Task: estimate the PBEsol ΔSCF on r²SCAN geometries result for a chlorine-on-oxygen substitution next to a nitrogen-on-oxygen substitution in sapphire (Al2O3) (charge +2, atom: Cl with 1 N at 1.80 Å and 3 Al at 2.14 to 2.30 Å, part of the defect) (remark: such values missed their lab check, which had only other elements; less sure, as charge may have moved towards the hole).
Answer: Cl 2p core-level shift with respect to Cl_O in the +1 charge state 1.81 eV